Computed values

Task: estimate the rMS-RPBEl result for the Ti-Li compound Ti<sub>3</sub>Li in P4/mmm.
Answer: volume per atom 18.4 Å³/atom

Task: estimate the r2SCAN+rVV10 result for the Pt-Pd-Li-Au compound Pt<sub>4</sub>Pd<sub>6</sub>LiAu in I4/mmm.
Answer: volume per atom 14.8 Å³/atom